Simulation summary

At the DFT-r2SCAN level, Ba substituting for K in KPd2O3 (R-3m) (1 in 8) shows a net spin moment of the cell of 1 μB and a largest spin moment on one atom of 0.502 μB.
At the HSE06@PBE level, Mo substituting for Nb in KNbF6 (P42/mcm) (1 in 4) shows a calculated widest gap near the Fermi level of 4.286 eV, a calculated gap between filled and empty levels of 2.216 eV, a net spin moment of the cell of 1 μB and a largest spin moment on one atom of 0.819 μB.
When ZnS (phase not stated) is measured, the ionisation energy is 7.5 eV. According to vdW-DF2, the (11$\bar{2}$0) facet of 2H-zinc(II) sulfide (5.8 Å slab) has an ionization potential of 6.56 eV.
According to DFT (LDA), the (110) facet of zinc-blende SiGe (H-terminated 3.9 Å slab) has a calculated smallest direct gap of 2.081 eV.